Calculations on acetylacetone (enol) adsorbed on Si(111), with one OH on each top Si atom (coverage 0.87 per nm², intact) with r2SCAN+rVV10 (remark: an idealized termination) yield a deformation energy of the surface of 0.27 eV, a deformation energy of the adsorbate of 0.06 eV, an interaction energy of the deformed adsorbate and surface of -1.16 eV and a nonlocal dispersion term of the adsorption energy of -0.34 eV.
Calculations on the fourth transition state in the aqueous cleavage of the Si-N bond of Si(NH2)3-NHSi(OH)3 (a cluster model of silicon nitride) by HF with H3O⁺ (3 further explicit waters, etchant at 1 mol/L, its parts already together, associative path; at this point: 2 H transfers) with ωB97M-V/SMD//B3LYP-D4 yield a Si-N Wiberg bond order (bond to the leaving group) of 0.68, an intrinsic atomic orbital charge on the central Si of 1.78 e and an intrinsic atomic orbital charge on the leaving N of -1.22 e.
With r2SCAN, we obtain for an Ta atom dissolved interstitially in amorphous SiO2 (charge +1, Fermi level at mid-gap, mean over cells' lowest sites) (remark: not checked against measurements; a learned potential made the glass) a solution energy (against bulk Ta) of 3.40 eV and a solution energy (against a free Ta atom) of -4.51 eV.
With HSE06 ΔSCF on r2SCAN+rVV10 geometries, we obtain for a Zr atom (in C6H18N3Zr; bonded to 3 N, and to 2 N of the surface) of the adsorbed product of the step N-Zr(NEtMe)3* + NH3 → N-Zr(NH2)(NEtMe)2* + HNEtMe (earlier: Zr(NEtMe)4 binds at N-H and loses NEtMe as HNEtMe) on (0001) face of beta-Si3N4 bearing 6.0 NH2 and 6.0 NH species per square nanometre (coverage 0.67 per nm²) (remark: its lab check passed, but had no case like this; its calibration, in a metal, may not carry over; the product may have lower forms; less sure for a transition metal in a compound) a core-level Zr 3d5/2 binding energy (from the vacuum level of the adsorbate-free surface, calibrated to one measured line) of 184.16 eV.